- Hf4C3N [R-3m]: SCAN D(E) averaged from about 0.2 eV below to about 0.2 eV above E$_{F}$ 0.143 states/eV per atom
- moganite (silica), +2% uniaxial strain along [001], other dimensions held: PET-OMat-S (machine-learned potential) energy difference ΔE with respect to the unstrained lattice 1.050 meV atom⁻¹, tension-positive uniaxial stress 1.313 GPa
- InIr$_{3}$ [No. 221]: AM05 (remark: without LO-TO splitting) ω$_{max}$(Γ) 207 cm⁻¹
- MnAg$_{4}$O$_{3}$ [No. 40]: PBE+U formation energy from the elements -0.64 eV/atom
- YScO$_{3}$ [No. 194], at 9 GPa: LAK theoretical energy gap 3.89 eV; vs measured: YScO3 (phase not stated): band gap 5.8 eV (film, co-sputtered on Ge)
- Fe$_{3}$PtCo$_{3}$W [No. 115]: PBEsol atomic volume 11.7 Å³ per atom
- Zn$_{2}$MgTe$_{3}$ [No. 156]: HSE06@PBE theoretical energy gap 2.26 eV
- Ti$_{2}$ZrBa$_{3}$O$_{9}$ [No. 99], +1.2% uniaxial strain along [100]: PBEsol theoretical minimum direct band gap 1.965 eV